Simulation summary

- Cd2Mg5ZnTe8 [#38]: SCAN (remark: doubtful: it includes the strain energy of another functional's geometry) mixing enthalpy with respect to Pmm2 CdZn3Te4 and Pmm2 CdMg3Te4 5.726 meV per atom